DFT results

Compound, Symmetry, System, Functional, Remark, Result
SnSi5Ge6, Cm, +0.5% uniaxial strain along [010], DFT-PBEsol, -, longest distance from Si to its first shell of neighbours 2.441 Å; mean transverse strain -0.105 %
LaCeH6, R-3m, -, DFT-PBE, -, formation energy -0.52 eV per atom
ordered Sn0.5Ge0.5Pb2, P3m1, -, PET-MAD-S 1.6 (machine-learned potential), without LO-TO splitting, highest zone-center phonon frequency 180 cm⁻¹
Mg2CrSO8, Amm2, -, DFT-PBEsol, doubtful, hole mass (harmonic mean over directions) 1.937 m_e
ordered Sn0.2Si0.8C, I-4m2, -, MACE-MPA-0 (machine-learned potential), -, shear modulus (Hill average) 122.8 GPa; Young's modulus (Hill average) 304.5 GPa; elastic constant C11 404.9 GPa; elastic constant C12 29.42 GPa; elastic constant C13 145.4 GPa; elastic constant C33 306.9 GPa
barium oxide, P4/nmm, -, r²SCAN+rVV10, doubtful: two programs disagree under rev-vdW-DF2, volume 19.7 Å³ per atom
NiCu2Al, F-43m, at 1.5 GPa, DFT-PBEsol, -, lattice constant a 5.688 Å; density 7.679 g/cm³; mean distance to the nearest neighbour 2.463 Å; shortest distance from Al to its first shell of neighbours 2.463 Å; longest distance from Al to its first shell of neighbours 2.463 Å; change in volume -0.876 %
BaSr2Ti3O9, P4/mmm, +1.6% biaxial strain in the (001) plane, DFT-PBEsol, -, volume 12.3 Å³ per atom
TaW4Ti3, Cmmm, -, EAM (force field), -, shear modulus (Hill average) 82.71 GPa; Young's modulus (Hill average) 216.5 GPa; Poisson's ratio (Hill average) 0.309; longitudinal speed of sound in a polycrystal 4.772 km/s; transverse speed of sound in a polycrystal 2.510 km/s; elastic Debye temperature 326.6 K
ordered PtS0.75Se1.25, P3m1, -1.6% biaxial strain in the (0001) plane, PBE+D3(BJ), -, volume 18.6 Å³ per atom
RhPtCu3Al10, Pm, -, DFT-r2SCAN, -, density of states within about 0.4 eV of the Fermi level 0.300 states/eV per atom
GeBi2Sb2Te7, P-3m1, -3.6% biaxial strain in the (0001) plane, rev-vdW-DF2, -, volume 31.3 Å³ per atom